r2SCAN meta-GGA predicts that InAuTi<sub>6</sub> (space group Pm-3) has a calculated band gap of 0.0 eV.